DFT results

Q: What does LDA give for orthorhombic O3 Pd1 Sr2 (Immm)?
A: The formation energy is -2.54 eV/atom.

Q: What does GGA-PBE give for orthorhombic C3 Ni2 Rh7 Zn3 (Pmma)?
A: The formation energy is 0.11 eV/atom.

Task: estimate the LDA result for Ca3P2O8 (R-3m).
Answer: formation energy -3.30 eV/atom
Experimentally, Ca3P2O8 (phase not stated) has a formation enthalpy of -4097.8 kJ/mol (298 K).

Q: What does MACE-MPA-0 (machine-learned potential) give for CoP (Pnma)?
A: The formation energy is -0.60 eV/atom.
Experiment gives it a formation enthalpy of -125.5 kJ/mol (MnP type, from red phosphorus).